Simulation summary

## Mg8Be7GeTe16 [I-4], (101) surface
r2SCAN results
remark: may be polar
surface energy per unit area: 0.4 J/m^2

## Sn8Ge15RuO48 [#1]
r2SCAN results
shear modulus of elasticity: 47 GPa
Young's modulus: 118 GPa

## CdCa17Sr9O27 [#160], (11-23) surface plane
r2SCAN results
remark: perhaps lowered by a distortion
surface energy per unit area: 1.5 J/m^2

## NaBaSn [Imm2]
QSGW with the vertex results
E_g (QSGW with vertex corrections): 0.15 eV
minimum direct band gap from QSGW with vertex corrections: 0.35 eV

## Cd3TeS2 [#36]
HSE06 results
formation energy per atom: -0.7 eV/atom

## HgCdTeSe [R3m]
r2SCAN+rVV10 results
elongation ratio of the Wulff shape: 1.02
flatness of the minimum-surface-energy crystal shape: 1
Wulff area fraction of the main facet family: 51 %
⟨γ⟩_Wulff: 0.32 J/m^2
energy of formation of a 5 nm nanocrystal: -0.319 eV/atom
Wulff shape sphericity Ψ: 0.90

## AgPd2Ca [#139], (116) surface plane
PBEsol results
surface energy per unit area: 1.1 J/m^2

## LiSiB [#216]
r2SCAN+rVV10 results
bulk elastic modulus: 122 GPa

## Ti7La8Sb8SiO48 [#149], (11-20) surface plane
r2SCAN results
surface energy per unit area: 2.0 J/m^2

## InNbHf2 [#63], (110) surface plane
r2SCAN results
r2SCAN molecular adsorption energy of H2O: -1.02 eV

## Sn2Be2AsP3 [#5]
r2SCAN results
mean atomic volume: 20 Å³/atom

## Sr2PdGa [Amm2]
r2SCAN+rVV10 results
formation energy per atom: -0.6 eV/atom

## Cd2TeS [#115]
r2SCAN+rVV10 results
bulk elastic modulus: 51 GPa

## Zn2Au3Ba3 [#63]
r2SCAN results
mass density: 7.95 g/cc
energy above the lowest-energy combination of other phases: 26 meV per atom
atomisation energy per atom: 3.03 eV/atom
D(E_F): 0.67 per eV per atom

## HgAgSe [#12], (110) surface plane
r2SCAN results
surface energy per unit area: 0.2 J/m^2

## chalcopyrite SnMgP2, put: Na, on: Mg, density: 19, kelvin: 500, level: hse06-edges
py-sc-fermi, on r2SCAN's energies with HSE06's band edges results
log10 of the free hole concentration in cm⁻³ at 500 K: 6.6
Fermi level relative to the VBM at 500 K: 1.29 eV

## ullmannite-type IrBiS
r2SCAN+rVV10 results
shear modulus of elasticity: 84 GPa
Young's modulus: 211 GPa

## orthorhombic VPO4 [#63]
r2SCAN+U+rVV10 results
spin-spiral energy gain over the lowest collinear state: 0.2 meV per magnetic atom

## Cu2Nd4O7 [#12]
r2SCAN results
mean atomic volume: 15 Å³/atom

## AlTiN2 [P4/mmm], face: (0 0 1)
a learned potential, on slabs that it relaxed and DFT didn't results
mean surface energy γ of the equilibrium morphology (slabs relaxed by ML force field, not by DFT): 1.82 J/m^2
percentage area of the dominant form in the equilibrium habit, from slabs optimised with a machine-learned interatomic potential and not DFT: 61 %
Wulff shape flatness (MLIP-relaxed slabs, no DFT relaxation): 1.01
Wulff shape elongation (MLIP-relaxed slabs, no DFT relaxation): 1
Wulff particle sphericity Ψ (surface slabs relaxed by a machine-learning force field, not DFT): 0.85
relative area of the {001} form in the equilibrium morphology (slabs optimised with a machine-learning force field, not by DFT): 26 %

## ZrZn2Ge2 [Cmcm]
r2SCAN results
shear modulus of elasticity: 52 GPa
Young's modulus: 134 GPa

## Pd3Se8 [#148]
r2SCAN results
shear modulus of elasticity: 13 GPa
Young's modulus: 36 GPa

## BiLuTe3 [#166]
r2SCAN+rVV10 results
shear modulus of elasticity: 17 GPa
Young's modulus: 42 GPa

## Ta5HfC5 [#12], (010) surface plane
r2SCAN results
r2SCAN-calculated fluorine adsorption energy ΔE_F: -1.709 eV

## Lu2Ge2O7 [#12]
r2SCAN results
hydrogenic donor binding energy: 60.9 meV
effective Bohr radius of a hydrogenic donor: 10.3 angstrom
effective static dielectric constant seen by a point charge: 11.8

## Cd2OS [I-42d], In on Cd's site
a hydrogen-like model (on r2SCAN's band mass) results
remark: a hydrogen-like estimate
HSE06 energy separation between the deepest defect level and the nearest band edge: 0.01 eV
In donor level below the conduction band minimum (HSE06): 0.01 eV

## La2SnS5 [Pbam]
PBEsol results
mean atomic volume: 22 Å³/atom

## IrMoTi2 [#225], (210) surface plane
r2SCAN+rVV10 results
work function: 4.1 eV

## alpha-AgSbS2 [#15]
DD-r2SCANH with spin-orbit coupling results
DD-r²SCANH direct–fundamental gap difference E_g,dir − E_g: 0.17 eV

## dolomite-type BaTiB2O6
HSE06 results
HSE06 Fermi surface complexity factor for electrons: 2.3
HSE06 electron effective mass along the lightest direction: 1.68 mₑ
HSE06 minimum direct CB1–CB2 splitting near the CBM: 0.24 eV
assured electron complexity factor (HSE06): 1.8
assured electron DOS mass m_de calculated with the HSE06 hybrid functional: 3.20 mₑ
minimum direct CB1–CB2 splitting near the CBM (HSE06, up to 5 eV): 0.24 eV

## epsilon-SnCu3 [#59], F interstitial defect
r2SCAN results
binding energy of an extra fluorine atom to the host lattice: 1.48 eV
ΔV on adding one F atom: 18.0 Å3
net cell magnetic moment change ΔM for one added F atom: 0.00 μB

## NbNpBa2O6 [#12], (31-1) surface plane
r2SCAN results
surface energy per unit area: 0.9 J/m^2